DFT results

MACE-MPA-0 (machine-learned potential) predicts that a neutral tellurium interstitial (Teᵢ) in trigonal LaGaTe₃ (space group P3m1) (35-atom simulation cell, with respect to the elemental phases) (remark: doubtful: it includes the strain energy of another functional's geometry) has an energy of formation of 0.98 eV.

GGA-PBEsol predicts that La substituting for Ba in cubic BaF2 (space group Fm-3m) (1 in 8) has a unit-cell parameter a of 6.141 Å, a doped-site bond distance d_avg, averaged over the 8 nearest neighbours of 2.428 Å and a change in average atomic volume of -1.773 %.

GGA-PBEsol gives rhombohedral InAlS₃ (space group R3c) a density ρ of 4.106 g/cm3, a mean nearest-neighbor separation of 2.420 Å, a unit-cell parameter a of 6.298 Å, a c-axis lattice parameter of 16.81 Å and a mean In–neighbor distance (6 nearest neighbors) of 2.607 Å.

GGA-PBE predicts that the (110) surface plane of tetragonal ordered Hf₀.₅Zr₀.₅O₂ (space group I4₁/a) (3.6 Å thick) has a VBM depth below vacuum of 6.17 eV.

HSE06@PBE predicts that Sn3S2Se4 (space group R3) has a calculated direct gap Eg,dir of 1.727 eV.

r²SCAN gives a neutral missing selenium atom (V_Se) (site 2 of 2) in tetragonal ordered K₀.₅Na₀.₅LiSe (space group P4mm) (24-atom simulation cell, with respect to the elemental phases) (remark: doubtful: it includes the strain energy of another functional's geometry) an energy of formation of 4.83 eV.

GGA-PBE predicts that a neutral germanium-on-silicon antisite defect (Ge_Si) (site 2 of 2) in monoclinic ordered Ge₀.₂₅Si₀.₇₅O₂ (space group P2/m) (72-atom host supercell) has a mean radial displacement of the defect's first coordination shell (positive outward) of 0.077 Å and a largest atomic shift in the host crystal of 0.086 Å.

GGA-PBEsol predicts that Cd substituting for Ga in wurtzite GaN (space group P63mc) (1 in 18) (remark: doubtful: the moment doesn't fit the electron count, so bands are partly filled on this k-mesh) has a M_tot per cell of 0.772 μ_B and a max. atomic spin moment ms of 0.106 μ_B.